First-principles data

We ran DD-r²SCAN on a boron atom occupying a silicon lattice site complexed with a carbon atom occupying an oxygen lattice site in α-quartz SiO2 (No. 154) (lowest-energy configuration for each charge state) (remark: not checked against measurements) and found that its relaxation volume ΔV_rel of the +1 charge state, Fermi energy at the valence band edge is -19.0 Å3, its Ω_rel for q = +1 with E_F at the conduction-band minimum is 1.7 Å3, its formation energy shift per percent of tensile biaxial (001) strain, q = +1, at E_F = E_V is 177 meV/%, its strain sensitivity of the defect formation energy under [100] uniaxial tensile stress, signed minimum over orientations (q = +1, Fermi level at VBM) is 31 meV/% and its max ∂E_form/∂ε for [100] uniaxial stress, tension positive, maximum taken over orientations, charge state q = +1, ε_F = VBM is 162 meV/%.
When Sb on Si's site next to a vacancy of Si in 4H-SiC (P63mc) (in the lowest form on its migration path) is calculated with HSE06 (remark: a rival form or path lies close; not checked against measurements), the relaxation volume ΔV_rel of the -2 charge state, Fermi energy at the valence band edge is 11.9 Å3 and the Ω_rel for q = -2 with E_F at the conduction-band minimum is 11.1 Å3.
When a zirconium atom occupying an aluminum lattice site complexed with a vacant aluminum site in w-AlN (lowest-energy configuration for each charge state) is calculated with DD-r²SCAN (remark: not checked against measurements), the relaxation volume ΔV_rel of the -1 charge state, Fermi energy at the valence band edge is 10.3 Å3, the Ω_rel for q = -1 with E_F at the conduction-band minimum is 3.3 Å3, the formation energy shift per percent of tensile biaxial (001) strain, q = -1, at E_F = E_V is -511 meV/%, the strain sensitivity of the defect formation energy under [100] uniaxial tensile stress, signed minimum over orientations (q = -1, Fermi level at VBM) is -189 meV/% and the max ∂E_form/∂ε for [100] uniaxial stress, tension positive, maximum taken over orientations, charge state q = -1, ε_F = VBM is -172 meV/%.
We ran r2SCAN on the V_C–H complex in AlTa2C (No. 194) (H adjacent to 6 Ta) (remark: rough, from a coarse k-mesh) and found that its trace of the relaxation volume tensor is -3.7 Å3.